Calculated properties

- hydroxylated (101) face of α-cristobalite SiO$_{2}$ with 4.9 OH nm⁻² present as single silanols, band of the Si-O stretch of OH bonded to Si (mixed with the motion of the slab's own bonds; one mode per cell) at the reacting site before the step O-SiH3* + H2O → O-SiH2(OH)* + H2 (earlier: SiH3(NiPr2) binds at O-H and loses NiPr2 as HNiPr2), 1.6 nm² supercell: rev-vdW-DF2 bond length averaged over the stretching bonds 1.642 angstrom